Calculated properties

r2SCAN on r2SCAN+rVV10 geometries gives a surface Zr atom (bonded to 6 O, and to S of the adsorbate; 1.1 Å below the adsorbate-free surface's top heavy atom) beside intact adsorbed H2S on clean m-ZrO2(-111) (at a coverage of 0.75/nm²) (remark: at best metastable, as a reacted form is lower) an initial-state Bader charge of Zr (no core hole) of 2.62 e and a net Bader charge of the core-ionized zirconium atom, core-hole charge included of 2.64 e.